| compound | symmetry | method | average volume per atom [Å3/atom] |
|---|---|---|---|
| orthorhombic AuCs4Cl5 | Amm2 | r2SCAN+rVV10 | 32.6 |
| orthorhombic MnCaSi2 | Cmcm | r2SCAN | 18.4 |